Simulation summary

1. Pt3S2Se4 in C2/m, C2/m order with 39% unlike pairs: PBE+D3(BJ) enthalpy of formation -0.4 eV/atom
2. ordered NiGe$_{0.25}$Si$_{0.75}$ in Pm, No. 6: PBE enthalpy of formation -0.4 eV/atom
3. ordered Ga$_{0.875}$Al$_{0.125}$As in P3m1, No. 156: PBEsol enthalpy of formation -0.3 eV/atom
4. Mg$_{2}$SnSiN$_{4}$ in I$\bar{4}$, No. 82: PBE+D3 (remark: doubtful: it includes the strain energy of another functional's geometry) enthalpy of formation -0.8 eV/atom